Relaxed structures from a DFT study of a Si vacancy near the interface of HfO2/SiO2 on Si(110)

They can include metastable forms and reference structures, such as a clean host or a free molecule. Learned potentials proposed many of the starting structures, and made any amorphous part.

A periodic cell (H4Hf34O130Si121), relaxed in HSE06:
289
Lattice="10.8885 0 0 0 11.549 0 -0.6497 0.8591 35.8661" pbc="T T T"
Si 2.394 5.934 0.203
Si 8.022 6.098 0.306
Si 1.167 7.994 0.34
Si 6.723 8.081 0.298
Si 2.54 9.947 0.271
Si 6.773 4.055 0.393
Si 7.915 10.141 0.396
Si 2.595 2.231 0.526
Si 1.245 0.319 0.595
Si 6.516 0.483 0.585
Si 8.124 2.146 0.573
Si 1.106 4.026 0.589
Si 3.936 6.066 2.1
Si 5.299 8.023 2.203
Si 3.889 9.915 2.248
Si 5.357 4.167 2.308
Si 9.344 6.092 2.287
Si 10.727 8.034 2.316
Si 9.327 9.974 2.329
Si 3.936 2.285 2.434
Si 5.187 0.318 2.456
Si 10.782 0.278 2.495
Si 9.445 2.204 2.489
Si 10.695 4.166 2.491
Si 2.614 6.103 4.131
Si 7.976 6.125 4.183
Si 1.219 8.018 4.231
Si 6.602 8.023 4.178
Si 2.608 9.922 4.247
Si 6.615 0.334 4.322
Si 7.992 2.239 4.335
Si 2.55 2.277 4.327
Si 1.229 4.212 4.332
Si 6.655 4.181 4.263
Si 7.973 9.944 4.264
Si 1.263 0.3 4.353
Si 3.928 6.088 6.114
Si 9.341 6.122 6.068
Si 5.302 8 6.136
Si 10.748 8.015 6.15
Si 10.73 0.313 6.203
Si 5.302 4.169 6.189
Si 10.704 4.226 6.203
Si 9.365 9.929 6.17
Si 3.999 9.966 6.183
Si 5.291 0.402 6.27
Si 3.843 2.323 6.286
Si 9.393 2.262 6.256
Si 8.067 6.054 8.02
Si 1.268 8.077 8.04
Si 1.223 0.347 8.083
Si 6.699 4.131 8.101
Si 2.548 6.102 8.054
Si 6.657 7.956 8.054
Si 7.982 9.909 8.087
Si 2.617 9.981 8.085
Si 6.737 0.373 8.162
Si 2.376 2.402 8.208
Si 8.204 2.315 8.309
Si 0.889 4.441 8.281
Si 9.797 5.831 9.612
Si -0.114 7.957 9.914
Si -0.153 11.777 9.939
Si 5.263 0.25 9.987
Si 3.856 2.183 10.035
Si 5.306 4.053 10.002
Si 3.881 5.936 10.01
Si 5.271 7.871 9.957
Si 3.953 9.84 10.034
Si 9.361 9.864 9.977
Si 9.707 2.32 10.367
Si 8.345 5.822 11.544
Si 6.855 7.735 11.68
Si 6.892 3.998 11.766
Si 1.233 7.79 11.83
Si 1.178 11.602 11.789
Si 2.345 2.078 11.863
Si 2.354 5.751 11.856
Si 8.038 9.767 11.921
Si 6.66 11.721 11.857
Si 8.084 2.005 12.033
Si 0.712 3.739 11.954
Si 2.571 9.723 11.971
Si 5.386 4.089 13.48
Si 5.136 0.383 13.601
Si 3.845 2.322 13.577
Si 5.453 7.87 13.564
Si 3.962 5.909 13.676
Si 9.303 5.889 13.674
Si -0.083 7.697 13.743
Si 4.175 9.818 13.705
Si -0.158 11.651 13.69
Si 9.487 9.61 13.829
Si 9.153 1.805 14.138
Si 10.375 3.865 14.134
H 8.188 6.136 14.631
O 1.192 11.857 14.664
H 5.811 0.677 14.87
O 6.367 8.171 14.902
O 3.333 2.757 15.109
O 5.638 3.997 15.152
O 3.472 5.445 15.213
O 0.81 7.667 15.156
O 8.729 9.237 15.253
O 3.941 9.527 15.322
O 8.2 1.358 15.422
O 0.227 4.142 15.612
Si 4.117 4.037 15.806
Si 7.245 9.104 15.887
O 6.802 10.665 16.067
Si 1.262 11.431 16.203
O 0.456 10.036 16.282
Si 0.929 8.511 16.518
Si 7.569 0.447 16.623
Si 3.47 9.783 16.826
O 2.736 11.228 16.808
O 0.516 0.972 17.07
Si -0.152 4.411 17.15
O 2.428 8.568 17.122
O 9.377 5.287 17.319
O 7.15 8.387 17.315
O 4.056 3.926 17.396
O 6.502 1.291 17.528
O 8.747 11.511 17.625
O -0.038 7.966 17.664
O 10.418 3.061 17.97
O 1.022 5.172 17.964
O 4.511 9.826 18.065
Si 0.481 1.846 18.393
O 7.045 5.816 18.632
Si 8.634 5.685 18.677
O 1.936 2.252 18.986
Si 6.508 1.731 19.096
O 8.979 7.264 19.116
Hf 6.849 7.873 19.16
Si 10.478 7.935 19.211
O 7.288 3.105 19.307
Hf 3.659 3.666 19.311
Hf 9.123 11.067 19.486
Si 1.225 5.459 19.567
Si 4.218 9.428 19.629
O -0.12 0.973 19.652
O 5.004 1.998 19.737
O 4.771 7.854 19.662
O 2.808 5.495 19.79
O 7.711 9.56 19.861
O 7.27 0.561 19.968
O 0.566 6.9 19.963
O 10.373 9.371 19.951
O 8.99 4.924 20.061
O 2.731 9.753 20.112
O 0.557 4.289 20.453
O 5.011 4.739 20.48
Hf 6.988 4.499 20.694
O 5.229 10.089 20.699
O 6.697 6.668 20.997
Hf 1.608 1.43 21.061
O 3.002 2.909 21.106
Hf 4.494 6.601 21.414
O 9.027 11.226 21.523
Hf 6.904 10.71 21.583
O 3.168 11.992 21.783
Hf 10.091 4.612 21.906
Hf 4.586 2.063 21.964
O 6.387 3.019 22.045
O 3.092 7.926 22.012
O 0.72 11.16 21.978
O 9.539 7.404 22.086
Hf 2.484 9.957 22.124
Hf 9.985 9.388 22.226
O 8.072 4.98 22.497
O 7.783 9.16 22.582
O 5.654 11.963 22.613
O 9.444 2.836 22.688
O 1.012 2.123 22.814
O 3.397 5.538 22.781
Hf 7.732 7.075 22.797
O 0.947 8.74 22.924
O 0.517 5.509 22.963
O 5.604 7.359 23.088
Hf 10.14 0.837 23.231
Hf 1.778 6.937 23.434
O 3.752 2.861 23.706
Hf 7.573 2.866 23.738
O 3.781 9.982 23.746
O 8.235 0.939 23.883
O 9.79 10.451 23.885
O 5.974 4.657 24.443
Hf 4.01 4.808 24.522
Hf 4.877 8.455 24.609
O 6.277 10.092 24.623
Hf 4.96 11.642 24.565
Hf 1.906 2.271 24.726
O 8.335 6.681 24.74
O 6.048 1.835 24.788
O 3.331 7.074 24.819
O 0.196 1.121 25
O 3.124 0.752 25.249
O 2.089 4.253 25.26
O 0.686 6.774 25.348
Hf 8.272 10.515 25.405
O 7.94 3.487 25.636
Hf 7.146 5.417 26.005
O 5.861 7.059 25.991
O 9.671 9.17 25.991
Hf 9.796 7.298 26.109
O 8.899 11.998 26.47
O 3.894 5.391 26.65
O 4.5 9.203 26.579
O 5.24 11.788 26.627
Hf 6.43 2.323 26.733
Hf 1.759 5.659 26.794
O 1.594 2.037 26.878
O 7.352 9.85 27.077
Hf -0.099 12.064 27.05
O 4.4 2.55 27.199
O 8.583 6.112 27.318
Hf 3.243 0.789 27.403
O 6.227 4.253 27.401
O 1.732 10.82 27.371
Hf 4.454 7.316 27.454
O 0.147 4.673 27.573
O 2.44 7.527 27.605
Hf 5.698 10.191 27.903
O -0.135 7.415 27.978
Hf 1.114 9.032 28.276
Hf 4.401 4.172 28.429
O 6.818 1.63 28.51
O -0.428 1.762 28.477
O 2.462 4.543 28.467
O -0.486 10.467 28.498
Hf 1.032 3.047 28.699
O 5.331 8.49 28.927
Hf 9.769 5.679 28.983
O 4.905 6.05 29.028
O 4.279 11.425 29.005
O 2.627 1.826 29.254
O 8.254 4.627 29.728
O 8.045 11.301 29.668
Si 9.513 10.661 29.85
Si 7.305 1.159 29.964
O 0.196 4.35 30.138
O 1.741 8.967 30.082
O 4.658 3.291 30.345
O 9.228 9.188 30.343
Hf 4.096 1.134 30.578
O 8.323 2.199 30.634
O 9.717 6.755 30.644
Hf 5.357 7.229 30.633
O 6.019 0.906 30.899
O -0.498 11.515 30.897
O 7.215 7.583 31.045
Si 8.164 3.75 31.071
Si 8.779 7.924 31.211
O 3.989 8.4 31.378
Si 2.398 8.506 31.505
O 0.426 2.338 31.659
Si 0.047 3.921 31.713
Si 5.183 4.059 31.731
O 4.831 5.606 31.702
O 6.781 3.911 31.875
O 1.782 7.072 31.933
O 9.382 4.097 32.106
O 3.279 11.814 32.131
Si -0.237 0.928 32.15
O 1.08 4.697 32.68
O 2.015 9.542 32.67
O 9.001 8.368 32.752
O 4.43 3.166 32.873
O 9.283 1.174 32.971
Si 2.273 11.06 33.148
O 0.844 11.798 33.12
Si 1.272 6.232 33.202
O -0.193 6.662 33.697
Si 9.579 7.737 34.096
Si 8.983 1.244 34.549
Si 4.369 3.15 34.499
O 2.253 6.463 34.495
O 2.736 10.993 34.712
O 8.403 6.973 34.894
O 8.172 2.583 34.983
O 2.831 3.173 34.994
O 5.139 4.498 34.989
O -0.625 8.892 35.004
H 5.183 8.927 34.965
O 8.204 11.43 34.966
O 5.045 1.786 35.068
O -0.476 1.359 35.252
H -0.486 4.702 35.318

A periodic cell (H4Hf34O130Si121, net moment 2 μB), relaxed in HSE06:
289
Lattice="10.8885 0 0 0 11.549 0 -0.6497 0.8591 35.8661" pbc="T T T"
Si 2.363 5.879 0.206
Si 7.992 6.028 0.293
Si 1.138 7.936 0.343
Si 6.684 8.005 0.286
Si 2.514 9.887 0.263
Si 6.738 3.989 0.377
Si 7.874 10.069 0.367
Si 8.084 2.076 0.54
Si 2.559 2.165 0.5
Si 1.207 0.252 0.58
Si 6.474 0.413 0.551
Si 1.076 3.966 0.578
Si 3.897 5.99 2.105
Si 5.267 7.941 2.197
Si 3.856 9.832 2.236
Si 5.321 4.094 2.293
Si 9.307 6.009 2.279
Si 10.683 7.952 2.307
Si 9.285 9.893 2.305
Si 5.148 0.238 2.424
Si 9.411 2.124 2.445
Si 3.9 2.209 2.411
Si 10.743 0.196 2.476
Si 10.661 4.087 2.483
Si 2.566 6.015 4.136
Si 6.618 4.098 4.247
Si 7.951 6.035 4.187
Si 1.166 7.922 4.219
Si 6.57 7.928 4.173
Si 2.555 9.816 4.219
Si 7.938 9.853 4.246
Si 1.23 0.209 4.328
Si 6.576 0.24 4.285
Si 2.51 2.191 4.304
Si 7.95 2.151 4.276
Si 1.182 4.12 4.338
Si 3.872 5.993 6.127
Si 9.317 6.03 6.081
Si 5.274 7.888 6.135
Si 3.939 9.835 6.143
Si 10.7 0.222 6.175
Si 5.199 0.266 6.197
Si 9.344 2.158 6.183
Si 5.249 4.086 6.165
Si 10.664 4.123 6.226
Si 10.722 7.924 6.154
Si 9.338 9.838 6.152
Si 3.807 2.223 6.258
Si 1.213 0.248 8.042
Si 6.652 7.851 8.049
Si 1.244 7.985 8.049
Si 6.609 0.204 8.069
Si 7.988 2.122 8.109
Si 6.645 4.056 8.064
Si 8.074 5.94 8.05
Si 2.512 6.005 8.098
Si 7.962 9.803 8.07
Si 2.602 9.888 8.072
Si 2.364 2.305 8.194
Si 0.863 4.301 8.316
Si 9.801 5.696 9.682
Si -0.109 7.832 9.94
Si 10.703 11.645 9.868
Si 9.395 2.013 9.996
Si 3.854 2.171 10.022
Si 5.308 4.032 10
Si 3.906 5.931 10.034
Si 5.282 7.859 9.958
Si 9.353 9.732 9.967
Si 3.94 9.818 10.033
Si 5.248 11.772 9.976
Si 8.342 5.816 11.596
Si 6.861 7.74 11.691
Si 1.138 11.704 11.745
Si 2.326 2.176 11.827
Si 6.902 3.986 11.762
Si 6.676 11.736 11.838
Si 1.26 7.854 11.863
Si 8.045 9.772 11.918
Si 8.133 2.02 11.971
Si 2.565 5.935 12.007
Si 2.55 9.818 11.965
Si 1.057 4.089 12.244
Si 5.423 4.094 13.499
Si 5.147 0.426 13.58
Si 3.838 2.362 13.56
Si 5.517 7.948 13.604
Si 9.326 5.925 13.713
Si 4.178 9.865 13.698
Si -0.128 11.683 13.681
Si 4.132 6.001 13.784
Si -0.072 7.746 13.76
Si 9.504 9.658 13.822
Si 9.244 1.878 14.1
Si 10.493 3.959 14.184
O 1.235 11.841 14.645
H 8.214 6.163 14.677
H 5.835 0.71 14.844
O 6.444 8.313 14.905
O 3.333 2.795 15.1
O 5.68 3.935 15.166
O 0.816 7.759 15.175
O 3.587 5.485 15.283
O 8.8 9.331 15.284
O 3.956 9.59 15.323
O 8.266 1.466 15.389
O 0.264 4.19 15.697
Si 4.163 4.029 15.825
Si 7.312 9.22 15.914
O 6.876 10.78 16.078
Si 1.291 11.496 16.207
O 0.461 10.12 16.362
Si 0.937 8.586 16.546
Si 7.642 0.571 16.612
Si 3.491 9.842 16.83
O 2.762 11.29 16.818
O 0.575 1.103 17.016
O 2.445 8.632 17.128
Si -0.133 4.461 17.221
O 7.192 8.487 17.333
O 4.092 3.91 17.415
O 9.401 5.344 17.361
O 6.563 1.403 17.516
O 8.811 11.635 17.626
O -0.012 8.007 17.689
O 10.427 3.113 18.041
O 1.051 5.221 18.02
O 4.534 9.876 18.067
Si 0.512 1.893 18.394
O 7.062 5.885 18.638
Si 8.649 5.746 18.709
O 1.959 2.302 19.004
Si 6.539 1.798 19.096
O 8.998 7.322 19.143
Hf 6.865 7.934 19.166
Si 10.5 7.986 19.236
O 7.32 3.167 19.335
Hf 3.674 3.704 19.329
Hf 9.143 11.121 19.483
O -0.069 0.98 19.634
Si 1.252 5.517 19.618
Si 4.238 9.476 19.631
O 5.031 2.049 19.739
O 4.786 7.9 19.664
O 2.838 5.551 19.833
O 7.74 9.617 19.866
O 7.292 0.613 19.957
O 0.589 6.959 20
O 10.395 9.424 19.967
O 9.003 4.986 20.093
O 2.754 9.798 20.12
O 0.579 4.346 20.497
O 5.029 4.778 20.496
Hf 7.002 4.548 20.723
O 5.259 10.134 20.691
O 6.708 6.719 21.007
Hf 1.626 1.46 21.071
O 3.021 2.942 21.121
Hf 4.495 6.637 21.413
O 9.05 11.282 21.522
Hf 6.927 10.763 21.582
O 3.185 12.025 21.792
Hf 10.098 4.661 21.936
Hf 4.604 2.096 21.976
O 3.097 7.962 22.018
O 0.735 11.196 21.99
O 6.401 3.057 22.06
O 9.549 7.448 22.107
Hf 2.496 9.992 22.133
Hf 10 9.431 22.232
O 8.077 5.027 22.522
O 7.792 9.21 22.583
O 5.668 11.995 22.622
O 9.455 2.882 22.711
O 1.022 2.152 22.822
O 3.404 5.577 22.793
Hf 7.736 7.124 22.808
O 0.957 8.78 22.939
O 0.523 5.552 22.994
O 5.609 7.392 23.099
Hf 10.146 0.875 23.238
Hf 1.788 6.978 23.45
O 3.762 2.886 23.716
Hf 7.581 2.898 23.755
O 3.791 10.012 23.754
O 8.239 0.973 23.881
O 9.795 10.488 23.891
O 5.976 4.678 24.456
Hf 4.012 4.834 24.53
Hf 4.884 8.483 24.621
O 6.283 10.116 24.637
Hf 4.969 11.668 24.575
Hf 1.914 2.292 24.736
O 6.055 1.86 24.802
O 8.329 6.716 24.753
O 3.335 7.109 24.833
O 0.2 1.148 25.009
O 3.131 0.771 25.256
O 2.091 4.272 25.268
O 0.69 6.8 25.364
Hf 8.277 10.53 25.413
O 7.945 3.513 25.653
Hf 7.144 5.441 26.015
O 5.86 7.081 26.002
O 9.684 9.191 25.994
Hf 9.797 7.318 26.119
O 8.9 12.015 26.472
O 4.502 9.226 26.593
O 5.245 11.803 26.637
Hf 6.434 2.342 26.747
O 3.891 5.411 26.656
Hf 1.754 5.673 26.805
O 1.599 2.05 26.886
O 7.358 9.86 27.085
Hf -0.096 12.074 27.053
O 4.402 2.563 27.21
O 8.582 6.127 27.327
Hf 3.246 0.799 27.412
O 6.226 4.272 27.411
O 1.731 10.834 27.379
Hf 4.45 7.336 27.462
O 0.144 4.68 27.579
O 2.437 7.541 27.611
Hf 5.706 10.206 27.916
O -0.136 7.421 27.987
Hf 1.109 9.04 28.278
Hf 4.398 4.187 28.432
O 6.822 1.631 28.516
O -0.427 1.767 28.481
O 2.458 4.555 28.476
O -0.496 10.467 28.494
Hf 1.033 3.053 28.704
O 5.328 8.506 28.939
Hf 9.763 5.679 28.987
O 4.897 6.066 29.033
O 4.28 11.436 29.015
O 2.623 1.831 29.267
O 8.246 4.63 29.737
O 8.042 11.301 29.679
Si 9.51 10.657 29.85
Si 7.302 1.161 29.972
O 0.185 4.342 30.144
O 1.73 8.959 30.084
O 4.661 3.296 30.336
O 9.224 9.188 30.353
Hf 4.09 1.139 30.592
O 8.32 2.202 30.64
O 9.715 6.754 30.647
Hf 5.346 7.231 30.64
O 6.015 0.91 30.906
O -0.482 11.504 30.887
O 7.208 7.579 31.037
Si 8.156 3.751 31.079
Si 8.771 7.919 31.213
O 3.974 8.395 31.388
Si 2.383 8.494 31.507
O 0.409 2.327 31.668
Si 0.035 3.909 31.717
Si 5.175 4.054 31.729
O 4.824 5.602 31.708
O 6.772 3.907 31.885
O 1.772 7.057 31.936
Si -0.242 0.91 32.149
O 9.372 4.095 32.115
O 3.274 11.795 32.136
O 1.078 4.677 32.679
O 1.987 9.529 32.668
O 4.408 3.136 32.847
O 8.978 8.343 32.759
O 9.263 1.121 32.953
Si 2.264 11.042 33.149
O 0.841 11.793 33.126
Si 1.26 6.212 33.202
O -0.208 6.634 33.693
Si 9.553 7.696 34.097
Si 8.941 1.176 34.527
Si 4.334 3.095 34.474
O 2.237 6.431 34.499
O 2.721 10.951 34.714
O 8.123 2.516 34.946
O 8.38 6.915 34.886
O 8.158 11.361 34.934
O 5.012 1.728 35.032
O 2.795 3.108 34.967
O 5.098 4.442 34.975
H 5.139 8.841 34.957
O 10.227 8.846 35.014
O -0.529 1.288 35.252
H -0.525 4.652 35.312

A periodic cell (H4Hf34O130Si121, charge -1, net moment 1 μB), relaxed in HSE06:
289
Lattice="10.8885 0 0 0 11.549 0 -0.6497 0.8591 35.8661" pbc="T T T"
Si 2.392 5.86 0.209
Si 8.019 6.005 0.32
Si 6.715 7.983 0.3
Si 2.539 9.865 0.274
Si 6.764 3.966 0.39
Si 1.163 7.914 0.351
Si 7.907 10.048 0.374
Si 2.59 2.143 0.504
Si 1.234 0.232 0.588
Si 6.501 0.388 0.552
Si 8.111 2.053 0.553
Si 1.106 3.944 0.567
Si 3.924 5.969 2.109
Si 5.298 7.916 2.212
Si 3.883 9.805 2.247
Si 5.348 4.071 2.304
Si 9.333 5.984 2.307
Si 10.712 7.927 2.318
Si 9.317 9.868 2.311
Si 5.178 0.211 2.426
Si 3.93 2.182 2.413
Si 10.775 0.172 2.485
Si 9.439 2.099 2.455
Si 10.692 4.061 2.471
Si 2.595 5.99 4.141
Si 7.987 6.007 4.23
Si 1.19 7.895 4.236
Si 6.603 7.899 4.19
Si 2.586 9.785 4.237
Si 1.261 0.182 4.34
Si 6.609 0.207 4.288
Si 7.976 2.124 4.286
Si 2.545 2.164 4.306
Si 1.213 4.091 4.321
Si 6.647 4.075 4.26
Si 7.971 9.824 4.252
Si 3.908 5.973 6.129
Si 9.343 5.991 6.142
Si 5.232 0.229 6.198
Si 10.718 0.198 6.182
Si 9.372 2.142 6.191
Si 5.286 4.064 6.18
Si 10.714 4.094 6.211
Si 5.325 7.852 6.163
Si 10.739 7.892 6.174
Si 3.97 9.795 6.167
Si 9.359 9.811 6.168
Si 3.854 2.186 6.253
Si 1.228 0.229 8.049
Si 8.004 2.109 8.116
Si 6.681 4.058 8.088
Si 2.531 5.962 8.083
Si 6.714 7.783 8.084
Si 1.249 7.937 8.076
Si 7.973 9.771 8.085
Si 2.597 9.856 8.079
Si 6.628 11.734 8.083
Si 2.401 2.283 8.162
Si 8.199 5.877 8.183
Si 0.907 4.237 8.29
Si 9.962 5.52 9.94
Si 10.7 11.618 9.871
Si 9.404 2.001 10.009
Si 3.834 2.188 10.03
Si 5.31 4.036 10.006
Si 3.898 5.932 10.04
Si -0.1 7.76 9.983
Si 5.278 7.857 9.953
Si 9.364 9.685 9.98
Si 3.942 9.823 10.032
Si 5.235 11.786 9.976
Si 8.306 5.866 11.655
Si 6.819 7.761 11.711
Si 1.139 11.771 11.736
Si 2.21 2.322 11.774
Si 6.891 4.01 11.783
Si 6.655 11.761 11.842
Si 1.284 7.893 11.875
Si 8.019 9.784 11.914
Si 8.12 2.035 11.972
Si 0.766 4.239 11.978
Si 2.519 5.928 11.996
Si 2.543 9.872 11.963
Si 3.737 2.418 13.511
Si 5.381 4.101 13.492
Si 5.089 0.488 13.555
Si 5.467 7.974 13.606
Si 4.159 9.913 13.696
Si -0.143 11.708 13.666
Si 4.092 6.014 13.767
Si 9.295 5.961 13.768
Si -0.08 7.767 13.75
Si 9.489 9.678 13.803
Si 9.242 1.917 14.094
Si 10.497 3.999 14.143
O 1.218 11.832 14.649
H 5.762 0.813 14.824
H 8.239 6.244 14.783
O 6.397 8.324 14.921
O 3.26 2.82 15.077
O 5.628 3.925 15.164
O 0.81 7.798 15.174
O 3.553 5.506 15.279
O 8.772 9.36 15.271
O 3.924 9.649 15.327
O 8.256 1.488 15.388
O 0.271 4.202 15.682
Si 4.107 4.039 15.8
Si 7.285 9.245 15.889
O 6.839 10.805 16.055
Si 1.259 11.514 16.211
O 0.43 10.141 16.403
Si 0.925 8.61 16.546
Si 7.614 0.589 16.586
Si 3.467 9.881 16.832
O 2.723 11.321 16.853
O 0.535 1.127 17.009
O 2.432 8.662 17.139
Si -0.131 4.478 17.196
O 7.181 8.527 17.327
O 4.04 3.914 17.4
O 9.405 5.366 17.357
O 6.539 1.415 17.508
O 8.77 11.641 17.623
O -0.016 8.006 17.688
O 10.415 3.145 18.043
O 1.05 5.23 18.018
O 4.518 9.907 18.069
Si 0.485 1.912 18.385
O 7.055 5.892 18.63
Si 8.644 5.756 18.698
O 1.937 2.307 19.003
Si 6.522 1.805 19.083
O 8.983 7.335 19.14
Hf 6.855 7.946 19.139
Si 10.488 7.996 19.228
O 7.307 3.171 19.332
Hf 3.65 3.712 19.308
Hf 9.123 11.134 19.467
O -0.097 0.999 19.629
Si 1.239 5.532 19.613
Si 4.222 9.488 19.622
O 5.013 2.061 19.73
O 4.775 7.913 19.653
O 2.827 5.568 19.84
O 7.718 9.624 19.869
O 7.27 0.621 19.953
O 0.57 6.969 20.004
O 10.376 9.434 19.962
O 8.989 4.998 20.088
O 2.734 9.799 20.116
O 0.57 4.361 20.497
O 5.015 4.782 20.478
Hf 6.988 4.558 20.709
O 5.232 10.143 20.699
O 6.686 6.723 21.002
Hf 1.61 1.469 21.057
O 3.003 2.95 21.113
Hf 4.478 6.639 21.388
O 9.033 11.29 21.516
Hf 6.911 10.766 21.57
O 3.17 12.032 21.779
Hf 10.084 4.674 21.926
Hf 4.59 2.102 21.954
O 3.084 7.967 22.013
O 0.721 11.203 21.981
O 6.384 3.067 22.054
O 9.531 7.453 22.099
Hf 2.481 9.998 22.122
Hf 9.982 9.436 22.218
O 8.06 5.032 22.517
O 7.779 9.217 22.584
O 5.656 12.006 22.615
O 9.443 2.891 22.701
O 1.01 2.157 22.816
O 3.394 5.582 22.784
Hf 7.715 7.129 22.797
O 0.941 8.786 22.929
O 0.509 5.562 22.991
O 5.593 7.4 23.093
Hf 10.133 0.88 23.225
Hf 1.778 6.985 23.439
O 3.751 2.889 23.707
Hf 7.569 2.907 23.743
O 3.777 10.02 23.747
O 8.229 0.983 23.878
O 9.786 10.496 23.882
O 5.966 4.682 24.45
Hf 4.001 4.834 24.516
Hf 4.867 8.49 24.609
O 6.269 10.124 24.63
Hf 4.959 11.677 24.562
Hf 1.903 2.294 24.725
O 8.319 6.718 24.745
O 6.046 1.867 24.798
O 3.321 7.115 24.828
O 0.191 1.15 25.001
O 3.122 0.776 25.25
O 2.081 4.274 25.259
O 0.681 6.803 25.36
Hf 8.267 10.536 25.398
O 7.936 3.519 25.644
Hf 7.135 5.447 26.006
O 5.852 7.086 25.994
O 9.67 9.193 25.981
Hf 9.787 7.321 26.11
O 8.895 12.015 26.465
O 3.885 5.411 26.647
O 4.489 9.227 26.587
O 5.235 11.806 26.629
Hf 6.429 2.347 26.739
Hf 1.748 5.673 26.794
O 1.593 2.052 26.88
Hf -0.102 12.074 27.044
O 7.349 9.865 27.073
O 4.398 2.564 27.208
O 8.575 6.13 27.32
Hf 3.241 0.802 27.406
O 6.219 4.276 27.406
O 1.724 10.835 27.372
Hf 4.443 7.336 27.453
O 0.139 4.683 27.572
O 2.43 7.539 27.605
Hf 5.697 10.207 27.905
O -0.147 7.429 27.98
Hf 1.105 9.04 28.273
Hf 4.393 4.188 28.43
O 6.827 1.633 28.506
O -0.433 1.768 28.471
O 2.453 4.553 28.467
O -0.501 10.462 28.49
Hf 1.028 3.052 28.701
O 5.328 8.504 28.928
Hf 9.76 5.683 28.981
O 4.891 6.067 29.026
O 4.276 11.438 29.008
O 2.619 1.832 29.263
O 8.248 4.627 29.728
O 8.046 11.302 29.671
Si 9.513 10.658 29.852
Si 7.305 1.161 29.962
O 0.184 4.349 30.134
O 1.729 8.954 30.077
O 4.661 3.297 30.332
O 9.227 9.197 30.377
Hf 4.091 1.139 30.59
O 8.322 2.2 30.634
O 9.71 6.759 30.638
Hf 5.347 7.23 30.635
O 6.017 0.909 30.892
O -0.475 11.512 30.877
O 7.208 7.583 31.029
Si 8.161 3.75 31.073
Si 8.771 7.919 31.223
O 3.976 8.397 31.374
Si 2.384 8.49 31.501
O 0.414 2.329 31.648
Si 0.042 3.911 31.709
Si 5.179 4.051 31.73
O 4.828 5.6 31.701
O 6.777 3.91 31.875
O 1.782 7.051 31.926
Si -0.231 0.912 32.145
O 9.379 4.096 32.106
O 3.29 11.783 32.13
O 1.094 4.672 32.663
O 1.989 9.527 32.657
O 4.425 3.125 32.845
O 8.971 8.322 32.773
O 9.28 1.12 32.955
Si 2.277 11.035 33.15
O 0.862 11.798 33.109
Si 1.274 6.206 33.198
O -0.201 6.621 33.669
Si 9.567 7.678 34.108
Si 8.969 1.159 34.536
Si 4.363 3.075 34.48
O 2.253 6.425 34.487
O 2.733 10.936 34.709
O 8.41 6.892 34.907
O 8.186 11.341 34.932
O 5.046 1.706 35.023
O 8.154 2.499 34.955
O 2.823 3.083 34.963
O 5.131 4.421 34.975
O -0.629 8.828 35.009
H 5.174 8.815 34.967
O -0.495 1.26 35.245
H -0.473 4.629 35.282
